Calculated properties

HSE06 hybrid DFT gives a neutral arsenic vacancy defect (Vac$_{\mathrm{As}}$) (site 4 of 5) in monoclinic GaAl$_{7}$P$_{3}$As$_{5}$ (Pm, #6) (relative to the pure elements, supercell of 32 atoms) (remark: doubtful: it includes the strain energy of another functional's geometry) a formation energy of 4.52 eV.